Computed values

crystal  symmetry  method  remark  net magnetization [Bohr magnetons per atom]
monoclinic Ba$_{2}$GeP$_{2}$  P2$_{1}$/c, No. 14  HSEsol  -  0.00
hexagonal Mg$_{14}$GaBi  P$\bar{6}$m2, No. 187  r2SCAN meta-GGA  -  0.00
hexagonal Zr$_{5}$In$_{3}$C  P6$_{3}$/mcm, No. 193  r2SCAN meta-GGA  -  0.00
MgAl$_{2}$O$_{4}$ spinel  Fd$\bar{3}$m, No. 227  HSE06 hybrid DFT  -  0.00
monoclinic P$_{2}$TeSe$_{2}$  C2/m, No. 12  r2SCAN+rVV10  -  0.00
rhombohedral BaCo$_{2}$(AsO$_{4}$)$_{2}$  R$\bar{3}$, No. 148  r2SCAN+U  the magnetic order is undecided  0.46
trigonal CaLaAgF$_{6}$  P3, No. 143  r2SCAN meta-GGA  -  0.00
rhombohedral SrBiFeTiO$_{6}$  R3, No. 146  r2SCAN meta-GGA  -  0.00
tetragonal Sc$_{2}$S  P4/nmm, No. 129  r2SCAN meta-GGA  the magnetic order is undecided  0.00
monoclinic GeNb$_{2}$O$_{6}$  C2/c, No. 15  r2SCAN meta-GGA  -  0.00
PbCu2O2  C2/c  r2SCAN+U  -  0.00
orthorhombic HfRhGa  Pnma, No. 62  r2SCAN+rVV10  -  0.00